First-principles data

r2SCAN+U run on LiNi₄O₅ [C2/m] finished: largest atomic moment = 1.62 μB, magnetisation = 0.00 T, size of the spin polarisation at Fermi level = 0.00 %, lead of parallel spins over the best other order = -13 meV per magnetic atom
DFT-r2SCAN run on Gd₃O₂₄Y₁₃ [P1] (remark: the magnetic order is undecided) finished: largest atomic moment = 6.85 μB, magnetisation = 0.14 T, lead of parallel spins over the best other order = -2 meV per magnetic atom
r2SCAN+U run on Cr₂O₇Ti₂ [P1̄] finished: largest atomic moment = 2.39 μB, lead of parallel spins over the best other order = -13.5 meV per magnetic atom
r2SCAN+U run on Nb₂O₉V₄ [P1̄] finished: largest atomic moment = 2.09 μB, magnetisation = 0.00 T, lead of parallel spins over the best other order = -130 meV per magnetic atom
r2SCAN+U run on MgO₂V [I4₁/amd] finished: largest atomic moment = 2.19 μB, magnetisation = 0.00 T, lead of parallel spins over the best other order = -228 meV per magnetic atom
r2SCAN+U run on Cu2ZnNiO4 [P4122] finished: largest atomic moment = 1.64 μB, magnetisation = 0.00 T, lead of parallel spins over the best other order = -78.8 meV per magnetic atom
DFT-r2SCAN run on AuCo₃Fe₈ [P4/mmm] (remark: the magnetic order is undecided) finished: largest atomic moment = 3.13 μB, magnetisation = 0.00 T, size of the spin polarisation at Fermi level = 0.00 %, lead of parallel spins over the best other order = -1 meV per magnetic atom
r2SCAN+U run on Bi₂Co₄O₉ [Pbam] finished: largest atomic moment = 2.74 μB, magnetisation = 0.00 T, lead of parallel spins over the best other order = -153 meV per magnetic atom
DFT-r2SCAN run on LaCoGe [P-62m] (remark: the magnetic order is undecided) finished: largest atomic moment = 1.85 μB, magnetisation = 0.00 T, size of the spin polarisation at Fermi level = 0.00 %, lead of parallel spins over the best other order = -55 meV per magnetic atom
r2SCAN+rVV10 run on Ru₃Si₂Y [Cccm] (remark: the magnetic order is undecided) finished: largest atomic moment = 0.39 μB, magnetisation = 0.10 T, size of the spin polarisation at Fermi level = 26 %, lead of parallel spins over the best other order = 2 meV per magnetic atom
r2SCAN+U run on Cu₃Ga₂O₆V [C2/m] finished: largest atomic moment = 1.56 μB, magnetisation = 0.00 T, lead of parallel spins over the best other order = -3 meV per magnetic atom
DFT-r2SCAN run on Ca₂Lu₃N₄ [C2/m] (remark: the magnetic order is undecided) finished: largest atomic moment = 0.04 μB, magnetisation = 0.08 T
r2SCAN+U run on Cu₃FeO₁₂TbTi₃ [R3̄] (remark: 4f moments left out) finished: largest atomic moment = 3.99 μB, magnetisation = 0.11 T, lead of parallel spins over the best other order = -23 meV per magnetic atom
r2SCAN+U run on GeO₆W₂ [P4₂/mnm] finished: largest atomic moment = 0.90 μB, magnetisation = 0.00 T, lead of parallel spins over the best other order = -135 meV per magnetic atom
DFT-r2SCAN run on CoMnRhSi [F4̄3m] finished: largest atomic moment = 3.46 μB, magnetisation = 1.20 T, size of the spin polarisation at Fermi level = 96 %, lead of parallel spins over the best other order = 203 meV per magnetic atom
DFT-r2SCAN run on CaO₄Pt₂ [P4₂/mmc] (remark: the magnetic order is undecided) finished: largest atomic moment = 0.10 μB, magnetisation = 0.07 T, size of the spin polarisation at Fermi level = 26 %, lead of parallel spins over the best other order = 2 meV per magnetic atom
r2SCAN+rVV10 run on K2PdP2 [Cmcm] (remark: the magnetic order is undecided) finished: largest atomic moment = 0.10 μB, magnetisation = 0.06 T, size of the spin polarisation at Fermi level = 25 %
DFT-r2SCAN run on Cs₃H₅Mn [I4/mcm] finished: largest atomic moment = 3.44 μB, magnetisation = 0.00 T, lead of parallel spins over the best other order = -7 meV per magnetic atom
r2SCAN+rVV10 run on LaO(O3) [Pmn21] (remark: the magnetic order is undecided) finished: largest atomic moment = 0.31 μB, magnetisation = 0.17 T, lead of parallel spins over the best other order = 0.0 meV per magnetic atom
DFT-r2SCAN run on nickel metavanadate [C2/m] (remark: the magnetic order is undecided) finished: largest atomic moment = 1.61 μB, magnetisation = 0.00 T, lead of parallel spins over the best other order = 0.0 meV per magnetic atom
DFT-r2SCAN run on HfNi₂Te₂ [Pnma] (remark: the magnetic order is undecided) finished: largest atomic moment = 0.20 μB, magnetisation = 0.00 T, size of the spin polarisation at Fermi level = 0.00 %, lead of parallel spins over the best other order = -3 meV per magnetic atom
DFT-r2SCAN run on B₄DyFe [P4/mmm] (remark: 4f moments left out) finished: largest atomic moment = 1.23 μB, magnetisation = 0.00 T, size of the spin polarisation at Fermi level = 0.00 %, lead of parallel spins over the best other order = -71 meV per magnetic atom
r2SCAN+U+rVV10 run on Cl₂SW [Cmcm] finished: largest atomic moment = 1.11 μB, magnetisation = 0.00 T, lead of parallel spins over the best other order = -1.1 meV per magnetic atom
r2SCAN+U run on Fe₉O₁₀ [P1̄] finished: largest atomic moment = 3.93 μB, magnetisation = 0.35 T, lead of parallel spins over the best other order = -45 meV per magnetic atom [experimental value: Fe0.9O (alloy, Fm-3m): saturation magnetisation 0.276 T (low temperature, anomalous ferromagnetic-like off-stoichiometric sputtered film, antiferromagnetic in bulk, SQUID magnetometry)]
r2SCAN+rVV10 run on La₂N₃Ru [Immm] finished: largest atomic moment = 0.96 μB, magnetisation = 0.00 T, size of the spin polarisation at Fermi level = 0.00 %, lead of parallel spins over the best other order = -79 meV per magnetic atom
r2SCAN+U run on Cu₆O₈Th [Fm3̄m] finished: largest atomic moment = 0.62 μB, magnetisation = 0.00 T, lead of parallel spins over the best other order = -54 meV per magnetic atom
DFT-r2SCAN run on TiV₂ [P6/mmm] (remark: the magnetic order is undecided) finished: largest atomic moment = 0.45 μB, magnetisation = 0.15 T, size of the spin polarisation at Fermi level = 16 %, lead of parallel spins over the best other order = 3 meV per magnetic atom
r2SCAN+U run on BeFe₂O₈Si₂Zn [R3] finished: largest atomic moment = 3.37 μB, magnetisation = 0.00 T, lead of parallel spins over the best other order = -2 meV per magnetic atom
DFT-r2SCAN run on chromium monosulfide [Cccm] finished: largest atomic moment = 3.31 μB, magnetisation = 0.00 T, lead of parallel spins over the best other order = -16 meV per magnetic atom [experimental value: CrS (C2/c): ordered moment 3.4 μB (for Cr, 77 K)]
r2SCAN+U run on Be₂₃CrO₂₄ [P3m1] finished: largest atomic moment = 2.80 μB, magnetisation = 0.00 T, lead of parallel spins over the best other order = -6 meV per magnetic atom
r2SCAN+U run on Fe2VO5 [C2/c] finished: largest atomic moment = 3.86 μB, magnetisation = 0.00 T, lead of parallel spins over the best other order = -101 meV per magnetic atom
r2SCAN+D3 run on Ba3C [P63/mcm] finished: largest atomic moment = 0.06 μB, magnetisation = 0.00 T, size of the spin polarisation at Fermi level = 0.00 %